Calculated properties

NiPt (P-6m2, no. 187) by AM05 => net magnetization 0.53 μ_B/atom [expt.: NiPt (disordered, Fm-3m): saturation moment per atom 0.25 μB (disordered, vibrating sample magnetometer)]
rutile vanadium dioxide (P42/mnm, no. 136), (100) face, 9.1-Å-thick slab by PBE => net magnetization 0.33 μ_B/atom
MnCoAl2, (110)-oriented film, t ≈ 8 Å, outermost Al atoms replaced with Sn by r²SCAN => net magnetization 0.73 μ_B/atom
NiClI (R3m), sheet, 1 layer by LDA (VWN)+U => net magnetization 0.67 μ_B/atom
MnFe2Ni3 (P2/m), (001) surface, 18.2 Å film by PBEsol => net magnetization 1.56 μ_B/atom
RhCo (P-6m2), (11-20) surface, 7.9 Å film by LDA (VWN) => net magnetization 1.19 μ_B/atom
IrNi2Au (Pmmm), (110) surface, 6.5 Å film by PBEsol => net magnetization 0.38 μ_B/atom
Fe2B (I4/mcm) by PBE => net magnetization 1.23 μ_B/atom [expt.: saturation moment per atom 1.28 μB (Al2Cu type, bulk magnetic measurements)]
CoAgCu2 (P-6m2), (11-20) surface, 3.9 Å film by r²SCAN => net magnetization 0.46 μ_B/atom
MoFeCuMg (P4mm), (110) surface, 7.5 Å film by PBE => net magnetization 0.65 μ_B/atom
Co4Pd3, (100)-oriented film, thickness ≈ 10 Å, indexed as {211} in the underlying cubic cell, Pt substituted for the outermost Pd by r2SCAN+rVV10 => net magnetization 1.27 μ_B/atom
CoCu2 (C2/m, no. 12) by PBEsol => net magnetization 0.51 μ_B/atom